DFT results

formula & space group & method & elastic constant C33 [GPa] & elastic constant C44 [GPa] & Poisson's ratio (Hill average) \\
\hline
tetragonal LaTeO & I4/mmm & DFT-PBEsol & 109.5 & 6.60 & 0.360 \\